Calculated properties

Formula	Space group	Method	C33 [GPa]	C44 [GPa]	ν_H	Empirically predicted hardness H_V [GPa]	Longitudinal sound velocity v_l (polycrystalline) [km/s]	Polycrystalline transverse sound velocity [km/s]
tetragonal AlInP₂	P4̄m2	DFT-PBEsol	106.9	49.61	0.287	5.730	5.845	3.195